Calculated properties

According to DFT-r2SCAN, CaGd2Te4 in C2/m (temperature: 300) (remark: without scattering by spins) has a largest principal value of the r2SCAN BTE lattice thermal conductivity tensor at room temperature of 3.59 W/m·K, an isotope-pure κ_ph at room temperature, averaged over directions (BTE, r2SCAN) of 2.54 W/m·K, a κ_lat along the a axis at room temperature from the phonon Boltzmann equation in r2SCAN of 2.23 W/m·K, a component of the lattice thermal conductivity tensor along b at room temperature (DFT-r2SCAN, BTE) of 3.59 W/m·K and a lattice contribution to the c-axis thermal conductivity at room temperature from Boltzmann transport theory at the r2SCAN level of 1.88 W/m·K.